Calculated properties

Calculations on an O atom (in C2H7O3Si; bonded to C and Si; one of 2 alike) of the adsorbed product of the step O-Si(nPr)(OMe)2* + H2O → O-Si(OH)(OMe)2* + C3H8 (earlier: Si(nPr)(OMe)3 binds at O-H and loses OMe as MeOH) on OH-terminated α-cristobalite SiO2(101) bearing 4.9 single Si–OH groups per square nanometer (surface concentration Γ = 0.61 nm⁻²) with PBEsol ΔSCF on r2SCAN+rVV10 geometries (remark: its lab check passed, but had no case like this; the product may have lower forms) yield a core-level O 1s binding energy (from the vacuum level of the adsorbate-free surface, calibrated to one measured line) of 538.29 eV and a core-level O 1s binding-energy shift (relative to the substrate's own line) of 0.35 eV.